{"formula": "Nb3Ra2CsO10", "sg": "P4/mmm", "xc": "r2SCAN meta-GGA", "volume [A^3/atom]": 16}
{"formula": "Na2KH3", "sg": "P-3m1", "xc": "r2SCAN meta-GGA", "volume [A^3/atom]": 16}
{"formula": "TcCaF6", "sg": "R-3", "xc": "r2SCAN meta-GGA", "volume [A^3/atom]": 16}
{"formula": "Rb2NpO2Br4", "sg": "C2/m", "xc": "r2SCAN+U", "volume [A^3/atom]": 32}